Crystal  System  Theory  Remark  Γ-valley energy relative to the conduction band minimum in the undoped host [eV]  Doping-induced shift of the Γ valley relative to the conduction band edge [eV]  Energy of the conduction valley at 0.94 of the way from Γ to M relative to the band edge in the undoped host [eV]  Change on doping of the conduction-band valley energy at 0.94 from Γ to M relative to E_C [eV]
silicon-doped GaAlAs2 (P-4m2) containing 3.4×10²⁰ cm⁻³ of substitutional Si_Al (3.12% of that sublattice)  ordered alloy, neutral dopants in a periodic supercell, undoped r2SCAN lattice parameters, without SOC  r²SCAN  not checked against measurements  0.074  -0.032  0.304  0.004
GaAlAs2 (P-4m2) with O on 1.56% of the As sites (3.4×10²⁰ cm⁻³)  ordered alloy, periodic array of neutral dopants, at the undoped r2SCAN lattice, site symmetry mm2, no spin-orbit coupling  LAK on r²SCAN geometries  not checked against measurements; another form is close in energy, and other methods may prefer it  0.144  -0.024  0.248  -0.014